Calculated properties

| Crystal | Symmetry | System | Method | 50% quantile of the κ_L-weighted phonon frequency distribution [cm-1] | 90% quantile of the κ_L-weighted phonon frequency distribution [cm-1] |
|---|---|---|---|---|---|
| Bi₂Na₂KRb₃ | P3m1 | at T = 300 K | r2SCAN+rVV10 | 24 | 50 |
| BeMgSe₂ | Cm | at T = 300 K | r²SCAN | 59 | 132 |